Computed values

Calculations on TaAlSe$_{2}$S$_{2}$ [P$\bar{1}$] with rev-vdW-DF2 yield a formation energy of -0.90 eV per atom.

Calculations on B$_{\mathrm{C}}$ in rock-salt ZrC [Fm$\bar{3}$m] (1-in-16 replacement) with HSE yield an energy of substitution of 1.33 eV.

With optPBE-vdW, we obtain for Rb$_{\mathrm{Ba}}$ in InPt$_{2}$Ba [P6$_{3}$/mmc] (1-in-8 replacement) a N(E) within ~0.4 eV of E$_{F}$ of 0.407 states/eV per atom.

With r²SCAN, we obtain for the (110) surface of NiCuAl2 [P4/mmm] (4.1 Å film) a surface formation energy of 1.46 J/m2.

Calculations on the (110) face of AgZrHf [P4/mmm] (9.0 Å thin film) with LDA (remark: doubtful: it includes the strain energy of another functional's geometry) yield a surface formation energy of 2.17 J/m2.

With rVV10, we obtain for BiSb3S2Se4 [Pm] a G$_{Hill}$ of 21.92 GPa, a polycrystalline Young's modulus (Hill) of 54.77 GPa, a highest phonon frequency at q = 0 for the cell used in the calculation of 206.8 1/cm, a Bi$_{2}$SSe$_{2}$–Sb$_{2}$SSe$_{2}$ mixing energy (R$\bar{3}$m endmembers as reference) of 0.560 meV/atom and a Poisson's ratio from the Hill-averaged bulk and shear moduli of 0.249.

Calculations on Pb2ZnHgTe4 [P2/m] with r²SCAN yield a lattice constant a of 7.643 angstrom, a unit-cell edge length b of 4.386 angstrom, a c-axis lattice parameter of 7.642 angstrom, a theoretical density of 8.194 g/cm3, a mean nearest-neighbor separation of 3.035 angstrom and a mean Zn–neighbor distance (6 nearest neighbors) of 2.960 angstrom.

With r2SCAN+D3(BJ)-ATM, we obtain for S$_{\mathrm{O}}$ in In$_{2}$SrO$_{4}$ [Fd$\bar{3}$m] (1-in-16 replacement) a computed largest E$_{g}$ near the Fermi energy of 2.055 eV and a computed energy gap between occupied and unoccupied states of 2.055 eV. When undoped In2SrO4 (tunnel structure, Pnma) is measured, the band gap is 3.6 eV.

Calculations on the (110) face of Pt$_{2}$YMg [P4/mmm] (7.3 Å thin film) with TM (remark: doubtful: it includes the strain energy of another functional's geometry) yield a surface formation energy of 1.30 J/m2.

Calculations on Hf5Ru6Sn [Immm] with HSE yield a computed band gap of 0.00 eV.

Calculations on Ni substituting for Ir in SrRu2IrGa4 [R-3m] (1 in 4) with GGA-PBEsol yield an energy of substitution of -0.08 eV.

Calculations on the (010) face of Sc$_{6}$Te$_{3}$SeS$_{2}$ [C2/m] (17.4 Å thin film) with HSE12s yield an electron work function of 3.08 eV.

With r²SCAN, we obtain for the (100) surface of LiCaAs [P4/nmm] (10.5 Å film) (remark: doubtful: the cell, or its vacuum, may be too small for this result) an ionization potential (IP) of 2.97 eV.

With HISS, we obtain for neutral V$_{\mathrm{Y}}$ (next to 4 Ge and 3 Pd) in Pd$_{3}$Y$_{4}$Ge [Pmm2] (supercell of 32 atoms) a N(E) within ~0.4 eV of E$_{F}$ of 0.512 states/eV per atom.

Calculations on Fe substituting for Cd in zinc-blende CdS [F-43m] (1 in 16) with B3PW91 (remark: doubtful) yield a computed largest E$_{g}$ near the Fermi energy of 1.344 eV. In the lab, undoped CdS (cubic, F-43m) shows a band gap of 2.5 eV (298 K).

With GGA-PBEsol, we obtain for neutral Sn$_{\mathrm{Se}}$ (site 4 of 4) in Sn$_{2}$Pb$_{5}$Se$_{7}$ [Immm] (supercell of 28 atoms) (remark: doubtful) a net μ$_{spin}$ per cell of 0.218 μB and a maximum spin magnetic moment on a single atom of 0.040 μB.